First-principles data

MoTi2C2Si (P6_3mc), zirconium dopant on a titanium site (3-fold site), on 1 of 16 sublattice sites / TM (remark: doubtful: it includes the strain energy of another functional's geometry) / energy of substitution: 0.32 eV
HMnCl3 (P-1), neutral manganese vacancy, 30-atom supercell / HSE (remark: not the ground state) / calculated maximum gap around the Fermi energy: 1.690 eV / calculated E_LUMO − E_HOMO: 0.321 eV / net spin magnetisation per cell: 23 Bohr magnetons / maximum site-projected spin moment: 4.561 Bohr magnetons